Simulation summary

Q: What does LDA give for the Mo-Ir-Al compound MoIr4Al5 (space group P4/mmm) (remark: doubtful: it includes the strain energy of another functional's geometry)?
A: The formation energy from the elements is -0.81 eV atom⁻¹.

Task: estimate the GGA-PBEsol result for K5H4F (space group R-3m) (remark: without LO-TO splitting).
Answer: highest-frequency Γ mode without LO–TO splitting 788 1/cm

Q: What does evGW@r2SCAN give for Pb3Sc4O9 (space group R-3) (on the lattice of Ba3Sc4O9)?
A: The calculated lowest direct bandgap is 3.360 eV.

Task: estimate the HSE result for indium tantalum selenide (InTaSe4) (space group P2/c).
Answer: V/N 24.9 A^3/atom

Q: What does GGA-PBEsol give for KNbS3 (space group R-3) (remark: doubtful)?
A: The hole effective mass (harmonic mean over directions) is 0.627 m0.

Q: What does SevenNet-l3i5 (machine-learned potential) give for titanium nickel silicide (Ti2NiSi) (space group P4/mmm)?
A: The V/N is 13.8 A^3/atom.

Task: estimate the HSEsol result for BeLi2Br4 (space group I-42m).
Answer: calculated band gap Eg 6.27 eV

Q: What does r²SCAN give for MgCN2 (space group C2/m)?
A: The cell length a is 5.638 Å, the lattice constant b is 3.254 Å, the length of lattice vector c is 5.074 Å, the mass density is 2.472 g/cc, the mean nearest-neighbor separation is 1.467 Å and the average distance from C to its 2 nearest neighbors is 1.226 Å.